Computed values

With a mean-field microkinetic model on optB88-vdW//rev-vdW-DF2 (worse than guessing on published processes), we obtain for thermal-mode ALD Rh on Rh(111) (precursor: Rh(CH2CHCH2)(CO)2, co-reactant: CH3CH2OH) (doses: 10 Pa for 2 s then 100 Pa for 10 s, with 5 s purges) (remark: this model missed its lab check; the model has no sink for the precursor's carbon, so any that stays limits growth; no growth of Rh, with solid C favoured; that may be false, as this functional puts deposition too far uphill) a net Rh deposition per ALD cycle at 100 °C of 0.00 atoms/nm².

Calculations on thermal ALD of RhSi on Si-terminated MnP-type RhSi(011) (axes b < a < c) from Rh(acac)3, then SiH4, then H2 (doses: 10 Pa for 2 s then 100 Pa for 10 s then 100 Pa for 10 s, with 5 s purges, acac: acetylacetonate) with a mean-field microkinetic model on rev-vdW-DF2 (worse than guessing on published processes) (remark: this model missed its lab check; growth from the precursor alone may be false; the model has no sink for the precursor's carbon, so any that stays limits growth; self-limited growth, with solid SiO2 favoured) yield a net Rh deposition per ALD cycle at 300 °C of 0.63 atoms/nm² and a net Si deposition per ALD cycle at 300 °C of 0.84 atoms/nm².